SmRe4Si2 (#136) was studied in DFT-r2SCAN, where its principal component of the electric field gradient at the rhenium site equals 6.59 ×10²¹ V/m², its Re-site field-gradient asymmetry parameter equals 0.89, its magnitude of the Re quadrupole coupling constant equals 309 MHz, its highest ν_NQR(Re) equals 83.3 MHz, its principal component of the electric field gradient at the silicon site equals 1.94 ×10²¹ V/m² and its Si-site field-gradient asymmetry parameter equals 0.57.